DFT results

CdZnTe2 [P-4m2], -1.5% uniaxial strain along [100] | r2SCAN (remark: without LO-TO splitting) | maximum zone-center phonon frequency (no LO-TO splitting): 171 1/cm
ZnTeO₄ [P2/c] | CHGNet 0.3.0 (machine-learned potential) | minimum optical phonon frequency ω_min at the Γ point (imaginary modes negative): 82.78 1/cm